crystal	space group	functional	result
Tb4Zn5Ge6	Cmc2_1, #36	r²SCAN	resistivity times mean free path along worst axis 113 ×10⁻¹⁶ Ω m²
Mg4Pt2Zn	R-3m, #166	r²SCAN	shear modulus 25.4 GPa; Young's modulus 69.4 GPa; Poisson ratio 0.37; density 7.45 g/cm³; hydrostatic bulk modulus 86.0 GPa; universal anisotropy index 1.6
YBiPdSe3	Cmcm, #63	r2SCAN+rVV10	volume 24.4 Å³ per atom
SrPt4B4	I4/m, #87	r²SCAN	states at the Fermi level 0.21 per eV per atom
CrSnSeF2	P4/mmm	r²SCAN	states at the Fermi level per eV per atom of its element (Cr 3d) 0.47; states at the Fermi level per eV per atom of its element (Sn 5s) 0.006; states at the Fermi level per eV per atom of its element (Sn 5p) 0.27; states at the Fermi level per eV per atom of its element (Se 4p) 0.052; states at the Fermi level per eV per atom of its element (F 2p) 0.021
Sc3Ir4Al8	Fm-3m, #225	r²SCAN	nearest neighbours (Ir–Al) 2.52 Å; nearest neighbours (Sc–Ir) 2.60 Å
Sc2RuAl	P4/mmm, #123	r²SCAN	mean Bader basin volume (Sc) 11.0 Å³; mean Bader basin volume (Ru) 26.7 Å³; mean Bader basin volume (Al) 21.9 Å³
LaMg3P3	R-3, #148	r²SCAN	elastic constant (C15) -5.0 GPa
K3NaHf2Se6	C2/m, #12	r2SCAN+rVV10	electron density of states mass 1.3 m_e; effective density of conduction states at 300 K 3.7e+19 per cm³; distance to the next conduction band 0.10 eV; hole mass 0.81 m_e; hole density of states mass 1.3 m_e; effective density of valence states at 300 K 3.7e+19 per cm³
Rb2NaUBr6	P2_1/c, #14	r2SCAN+U	mean Bader charge (Rb) 0.87 e; mean Bader charge (Na) 0.88 e; mean Bader charge (U) 2.02 e; mean Bader charge (Br) -0.77 e
LaAu	Cmcm	r²SCAN	bulk modulus 70 GPa
La3NiGa5	P-62m	r²SCAN	nearest neighbours (Ni–Ga) 2.75 Å; nearest neighbours (Ga–Ga) 2.82 Å; nearest neighbours (La–Ni) 2.87 Å